Calculated properties

When a P4mm PbTiO$_3$(001) slab between two SrO-terminated SrRuO$_3$(001) electrodes held at the same potential (17 cation planes thick, ending in TiO2, cubic perovskite SrRuO3 strained to fit the film, abrupt single-domain model, with Nb in place of all the outermost cations at its top interface, polarized away from the top interface, reached by spontaneous reversal from the opposite polarity, at the interface that the polarization points toward) is calculated with r2SCAN+rVV10 (remark: not checked against measurements; the film reconstructed here), the out-of-plane separation Δz between the film's outermost cations and the electrode's terminating plane is 1.94 Å, the buckling of the first electrode layer is 0.29 Å, the σ$_{Bader}$ (electrode half next to the interface) is -0.41 e/nm², the mean Bader charge q$_{Bader}$ of the film's outermost O is -1.29 e and the height of the film's outermost O atom relative to its last cation plane is -0.21 Å.

When a shorted capacitor of polar (Pca21) Hf0.5Zr0.5O2 (001) between N-ended HfN(111) electrodes (8 cation planes thick, ordered alloy, rock-salt HfN strained to fit the film, abrupt single-domain model, polarization counted from cubic fluorite, at the interface that the polarization points away from) is calculated with r2SCAN+rVV10 (remark: not checked against measurements; the electrode is strained by up to 5.3%; an electrode reconstructed), the out-of-plane separation Δz between the film's outermost cations and the electrode's terminating plane is 3.92 Å, the buckling of the first electrode layer is 0.36 Å, the σ$_{Bader}$ (electrode half next to the interface) is 2.11 e/nm², the mean Bader charge q$_{Bader}$ of the film's outermost O is -1.30 e and the height of the film's outermost O atom relative to its last cation plane is 1.24 Å.

We ran r2SCAN+rVV10 on the short-circuited Hf/wz-Al$_{0.75}$Y$_{0.25}$N/Hf heterostructure with all layers (0001)-oriented (8 cation planes thick, ordered alloy with zigzag chains of the rarer cation, hcp Hf strained to fit the film, single domain, at the interface that the polarization points away from) (remark: not checked against measurements; the electrode is strained by up to 5.0%; an interface reacted) and found that its out-of-plane separation Δz between the film's outermost cations and the electrode's terminating plane is 2.31 Å, its buckling of the first electrode layer is 0.14 Å, its σ$_{Bader}$ (electrode half next to the interface) is 16.49 e/nm², its mean Bader charge q$_{Bader}$ of the film's outermost N is -2.09 e and its height of the film's outermost N atom relative to its last cation plane is 3.57 Å.

We ran r2SCAN+rVV10 on FE Hf$_{0.5}$Zr$_{0.5}$O$_2$(001) (Pca2_1) between Si-terminated CoSi$_2$(001) plates with no voltage across them (8 cation planes thick, ordered alloy, fluorite-type CoSi2 strained to fit the film, abrupt single-domain model, polarization counted from cubic fluorite, with 1/2 H added for each outermost cation at its top interface, polarized away from the top interface, at the interface that the polarization points toward) (remark: not checked against measurements; the electrode is strained by up to 5.1%) and found that its out-of-plane separation Δz between the film's outermost cations and the electrode's terminating plane is 2.31 Å, its buckling of the first electrode layer is 0.07 Å, its σ$_{Bader}$ (electrode half next to the interface) is 1.63 e/nm², its mean Bader charge q$_{Bader}$ of the film's outermost O is -1.49 e and its height of the film's outermost O atom relative to its last cation plane is 0.61 Å.

We ran r2SCAN+rVV10 on a ferroelectric o-phase (Pca21) Hf$_{0.5}$Zr$_{0.5}$O$_2$ (001) layer between two grounded Mo (110) contacts (8 cation planes thick, ordered alloy, bcc Mo strained to fit the film, abrupt single-domain model, polarization counted from cubic fluorite, with Ti in place of the metal of the electrode's first plane at its top interface, polarized away from the top interface, at the interface that the polarization points toward) (remark: not checked against measurements) and found that its out-of-plane separation Δz between the film's outermost cations and the electrode's terminating plane is 2.55 Å, its buckling of the first electrode layer is 0.36 Å, its σ$_{Bader}$ (electrode half next to the interface) is 0.14 e/nm², its mean Bader charge q$_{Bader}$ of the film's outermost O is -1.26 e and its height of the film's outermost O atom relative to its last cation plane is 1.12 Å.

When a shorted capacitor of tetragonal (P4mm) PbZr0.5Ti0.5O3 (001) between Ru(0001) electrodes (11 cation planes thick, ending in (Zr,Ti)O2, ordered alloy, hcp Ru strained to fit the film, abrupt single-domain model, at the interface that the polarization points away from) is calculated with r2SCAN+rVV10 (remark: not checked against measurements), the out-of-plane separation Δz between the film's outermost cations and the electrode's terminating plane is 2.48 Å, the buckling of the first electrode layer is 0.24 Å, the σ$_{Bader}$ (electrode half next to the interface) is 2.59 e/nm², the mean Bader charge q$_{Bader}$ of the film's outermost O is -1.20 e and the height of the film's outermost O atom relative to its last cation plane is 0.68 Å.

We ran r2SCAN+rVV10 on a KNbO$_3$(001) thin-film capacitor (polar tetragonal P4mm phase) with Ru-terminated RuAl(001) electrodes at zero bias (short circuit) (16 cation planes thick, ending in NbO2 below and KO above, CsCl-type RuAl strained to fit the film, abrupt single-domain model, polarized away from the top interface, at the interface that the polarization points away from) (remark: not checked against measurements; the electrode is strained by up to 5.8%) and found that its out-of-plane separation Δz between the film's outermost cations and the electrode's terminating plane is 2.48 Å, its buckling of the first electrode layer is 0.43 Å, its σ$_{Bader}$ (electrode half next to the interface) is 1.83 e/nm², its mean Bader charge q$_{Bader}$ of the film's outermost O is -1.10 e and its height of the film's outermost O atom relative to its last cation plane is 0.35 Å.

We ran r2SCAN+rVV10 on (0001)-oriented wurtzite ZnO between shorted (110)-oriented molybdenum electrodes (8 cation planes thick, bcc Mo strained to fit the film, single domain, at the interface that the polarization points away from) (remark: not checked against measurements; an interface reacted) and found that its out-of-plane separation Δz between the film's outermost cations and the electrode's terminating plane is 2.45 Å, its buckling of the first electrode layer is 0.24 Å, its σ$_{Bader}$ (electrode half next to the interface) is 6.23 e/nm², its mean Bader charge q$_{Bader}$ of the film's outermost O is -1.20 e and its height of the film's outermost O atom relative to its last cation plane is 2.45 Å.

We ran r2SCAN+rVV10 on a ferroelectric o-phase (Pca21) Hf$_{0.5}$Zr$_{0.5}$O$_2$ (111) layer between two grounded Ru (0001) contacts (6 cation planes thick, ordered alloy, hcp Ru strained to fit the film, abrupt single-domain model, polarization counted from cubic fluorite, with Pt in place of the metal of the electrode's first plane at its top interface, polarized toward the top interface, at the interface that the polarization points toward) (remark: not checked against measurements) and found that its out-of-plane separation Δz between the film's outermost cations and the electrode's terminating plane is 2.84 Å, its buckling of the first electrode layer is 0.21 Å, its σ$_{Bader}$ (electrode half next to the interface) is -1.43 e/nm², its mean Bader charge q$_{Bader}$ of the film's outermost O is -1.26 e and its height of the film's outermost O atom relative to its last cation plane is 0.80 Å.

We ran r2SCAN+rVV10 on a shorted capacitor of wurtzite Al0.67Sc0.33N (0001) between Mo(110) electrodes (8 cation planes thick, ordered alloy with zigzag chains of the rarer cation, bcc Mo strained to fit the film, abrupt single-domain model, with 1/3 N removed and 1/3 O added for each outermost cation at its top interface, polarized away from the top interface, at the interface that the polarization points toward) (remark: not checked against measurements) and found that its out-of-plane separation Δz between the film's outermost cations and the electrode's terminating plane is 2.59 Å, its buckling of the first electrode layer is 0.37 Å, its σ$_{Bader}$ (electrode half next to the interface) is -3.22 e/nm², its mean Bader charge q$_{Bader}$ of the film's outermost N is -2.21 e and its height of the film's outermost N atom relative to its last cation plane is -0.36 Å.

When a shorted capacitor of polar (Pca21) Hf0.5Zr0.5O2 (001) between Ti-ended TiN(111) electrodes (8 cation planes thick, ordered alloy, rock-salt TiN strained to fit the film, abrupt single-domain model, polarization counted from cubic fluorite, with 1/2 O added and 1/2 H added for each outermost cation at its top interface, polarized toward the top interface, at the interface that the polarization points away from) is calculated with r2SCAN+rVV10 (remark: not checked against measurements), the out-of-plane separation Δz between the film's outermost cations and the electrode's terminating plane is 2.78 Å, the buckling of the first electrode layer is 0.14 Å, the σ$_{Bader}$ (electrode half next to the interface) is 6.17 e/nm², the mean Bader charge q$_{Bader}$ of the film's outermost O is -1.40 e and the height of the film's outermost O atom relative to its last cation plane is 1.67 Å.

We ran r2SCAN+rVV10 on a shorted capacitor of wurtzite Al0.67Sc0.33N (0001) on Pt(111) and under W-ended WN(0001) (8 cation planes thick, ordered alloy with zigzag chains of the rarer cation, fcc Pt and NiAs-type WN strained to fit the film, abrupt single-domain model, polarized toward the top interface, at the interface that the polarization points away from) (remark: not checked against measurements) and found that its out-of-plane separation Δz between the film's outermost cations and the electrode's terminating plane is 2.57 Å, its buckling of the first electrode layer is 0.40 Å, its σ$_{Bader}$ (electrode half next to the interface) is 0.48 e/nm², its mean Bader charge q$_{Bader}$ of the film's outermost N is -1.83 e and its height of the film's outermost N atom relative to its last cation plane is 0.49 Å.